First-principles data

Compound & Space group & System & Method & Remark & Result & expt. \\
\hline
AgTaWO6 & R3 & - & r2SCAN meta-GGA & - & bulk modulus K 140 GPa & - \\
Ca3Ga2O6 & P2_1/c & - & r2SCAN meta-GGA & - & mean atomic volume 15.1 Å^3/atom & - \\
V3W2O12 & Pbcn & - & r2SCAN meta-GGA & - & G-modulus 35 GPa; tensile modulus 94 GPa & - \\
Ac7Rh5 & C2/m & (20-3) surface & r2SCAN meta-GGA & - & E_surf 0.73 J/m^2 & - \\
orthorhombic Ag3Sn & - & - & r2SCAN meta-GGA & - & magnetic moment per atom 0.00 Bohr magnetons per atom & - \\
Sr2H3I(10-11) surface & P-3m1 & - & r2SCAN+rVV10 & - & E_surf 0.47 J/m^2 & - \\
MgZr(BO3)2(01-12) surface & R-3 & - & r2SCAN meta-GGA & - & ionization energy 8.04 eV & - \\
Ti2ReOs(210) surface & Fm-3m & - & r2SCAN+rVV10 & - & work function Φ 4.19 eV & - \\
LaBiO3 & R3c & - & HSE06 hybrid DFT & - & calculated band gap 4.39 eV & - \\
Ruddlesden-Popper Sr2TiO4 & - & - & r2SCAN meta-GGA & - & static εr 59.9 & static permittivity = 50 \\
Te3Se & C2/m & - & r2SCAN+rVV10 & - & mean atomic volume 29.6 Å^3/atom & - \\
Ti2Zn5Ge(041) surface & Pbam & - & r2SCAN meta-GGA & - & E_surf 1.64 J/m^2 & - \\
CO2-I & - & B substitutional on C & the study of a defect (r2SCAN+rVV10, along one configuration coordinate) & relaxed again to a volume 8% smaller than its try's & FWHM of the defect emission band at 300 K 0.43 eV; defect electron-phonon coupling strength (Huang-Rhys S) 4.2 & - \\
V64ZnSi31C32 & P-6m2 & - & r2SCAN meta-GGA & - & magnetic moment per atom 0.00 Bohr magnetons per atom & - \\
Zr4SnS8 & R-3m & - & r2SCAN+rVV10 & - & mean atomic volume 23.7 Å^3/atom & - \\
Ca4Au3Bi & I4/mmm & - & r2SCAN+rVV10 & - & degree of elongation of the equilibrium particle shape 1; Wulff shape flatness 1.02; Wulff-averaged surface energy 0.79 J/m^2; formation energy of a 5 nm nanoparticle -0.678 eV atom⁻¹; Wulff shape sphericity Ψ 0.94 & - \\
TaRhSi(001) surface & Pnma & - & r2SCAN+rVV10 & - & work function Φ 4.43 eV & - \\
ZrAuGa & P-6m2 & - & r2SCAN meta-GGA & - & mean atomic volume 18.5 Å^3/atom & - \\
Sc2TiPt3 & Immm & - & r2SCAN+rVV10 & - & ΔEf -1.21 eV atom⁻¹ & - \\
kesterite Cu2ZnSnSe4 & - & - & the study of doping limits (r2SCAN+rVV10, against HSE06's band edges) & - & p-type dopability limit above the valence band edge 0.06 eV; n-type dopability limit below the conduction-band minimum (CBM) 0.24 eV & - \\
ullmannite-type BiIrS & - & - & r2SCAN meta-GGA & - & ΔEf -0.34 eV atom⁻¹ & - \\
Sr5La6Nb4O24 & C2/c & - & HSE06 hybrid DFT & - & calculated direct gap Eg^dir 4.79 eV; bandgap calculated with spin–orbit coupling (SOC) 4.78 eV; density 6.02 g/cm³; ΔE vs. competing phases 18 meV/atom & - \\
Ba4Sr3Zn & P4/mmm & - & r2SCAN+rVV10 & - & magnetic moment per atom 0.04 Bohr magnetons per atom & - \\
Ti2MoB6 & P6/mmm & - & r2SCAN meta-GGA & - & G-modulus 241 GPa; tensile modulus 562 GPa & - \\